Simulation summary

ZrSi5N8 (R-3m) by PBEsol (remark: doubtful: it includes the strain energy of another functional's geometry) → formation energy from the elements -1.02 eV per atom
In2AlP3 (P3m1) by MACE-MPA-0 (machine-learned potential) → formation energy from the elements -0.33 eV per atom
In7P4As3 (Cm) by PBEsol → formation energy from the elements -0.21 eV per atom
ordered Sn0.625Ge0.375 (Cm), ordered, space group Cm, 38% unlike pairs by MACE-MPA-0 (machine-learned potential) → formation energy from the elements 0.06 eV per atom